First-principles data

* Nb3W3Ga2 (space group R32), +0.5% biaxial strain in the (11-20) plane: rSCAN calculated energy gap 0.0 eV
* CsAlSe3 (space group Cc): PET-OMAD-S (machine-learned potential) cell volume per atom 32 Å3/atom